Compound  Symmetry  System  Method  m_e* [m0]
Na2Si2O5  Ccc2  +0.5% biaxial strain in the (001) plane  DFT-PBE  0.51